Calculated properties

Within PET-OMat-S (machine-learned potential), a neutral Ni vacancy in NiTi2 [Fm-3m] (24-atom cell, Ni-rich) is found to have a formation energy of 1.96 eV.

Ga6P3Sb2As [C2] was studied in r²SCAN, where its volume equals 23.3 Å³/atom.

A substitutional Mg impurity at the Y site (MgY) in YScIn2N4 [Pmmm] (1 in 4) was studied in PBEsol, where its lattice constant a equals 3.273 Å, its lattice constant b equals 4.633 Å, its lattice constant c equals 6.575 Å, its mean distance from the doped site to its 6 nearest neighbours equals 2.332 Å and its change in volume per atom equals -2.006 %.

Within PBE+D3(BJ), tantalum ditelluride [R-3m] is found to have a lattice constant a of 3.615 Å, a lattice constant c of 20.56 Å, a density of 9.336 g/cm³, a mean distance to the nearest neighbour of 2.789 Å and a mean spacing of the layers of 6.853 Å. When TaTe2 (R-3m) is measured, the density is 9.4 g/cm³ (rhombohedral).

Within PBE, B1 yttrium nitride is found to have a theoretical band gap of 0.15 eV. In the lab, it shows a band gap of 1.5 eV.

Within PBE, Ba4Zr2HfPbO12 [I4/mmm] is found to have a formation energy of -2.89 eV/atom.

Within HSE06@PBE, Sn2GeSeTe2 [P3m1] (remark: doubtful: the step to a band edge, which was taken from another method's bands, may not hold here) is found to have a theoretical smallest direct gap of 0.160 eV.

A neutral H interstitial in β-MoB2 [R-3m] (24-atom cell) was studied in PBEsol, where its density of states within about 0.4 eV of the Fermi level equals 0.264 states/eV per atom.

Neutral Sn on the Si site (SnSi) (site 4 of 4) in ordered Sn0.2Si0.8C [P3m1] (30-atom cell) was studied in PBEsol, where its mean outward shift of the defect site's first shell of neighbours equals 0.196 Å and its largest shift of a host atom equals 0.198 Å.

A substitutional Li impurity at the Na site (LiNa) in B1 sodium bromide (1 in 16) was studied in PBEsol, where its lattice constant a equals 5.902 Å, its mean distance from the doped site to its 6 nearest neighbours equals 2.845 Å and its change in volume per atom equals -1.453 %.

A (100) slab of rutile vanadium dioxide [P42/mnm] (4.6 Å film) was studied in LDA (remark: doubtful: it includes the strain energy of another functional's geometry), where its surface energy equals 1.18 J/m2.

A 2D sheet of CuCrBr4 [P2/m] (2 layers) was studied in rVV10, where its cleavage energy equals 0.31 J/m2.

A neutral F interstitial in GaB2As3 [P3m1] (36-atom cell, from the pure elements) was studied in r²SCAN, where its formation energy equals -2.43 eV.

A neutral Ga vacancy in a sheet of InGaS2 (36-atom cell, from the pure elements) was studied in MACE-MPA-0 (machine-learned potential), where its formation energy equals 2.14 eV.

A substitutional Nd impurity at the La site (NdLa) in anti-ThCr2Si2-type La2BiO2 (1 in 10) was studied in MACE-MPA-0 (machine-learned potential), where its substitution energy equals 0.14 eV.

A (110) slab of Ta2RuCo [P4/mmm] (4.3 Å film) was studied in PBEsol, where its density of states within about 0.2 eV of the Fermi level equals 0.833 states/eV per atom.